crystal & system & method & shortest Au-Au distance within the cluster [Å] & shortest distance to a surface Se atom [Å] & net Bader charge on the cluster [e] & net Hirshfeld spin moment on the cluster [μB] & adhesion energy against the free cluster frozen in this shape (positive if bound) [eV] \\
\hline
a 3-atom Au cluster on monolayer 1T-PtSe2 & lowest heaped or upright form & r2SCAN+rVV10 & 2.55 & 2.44 & 0.00 & 0.0 & 2.95 \\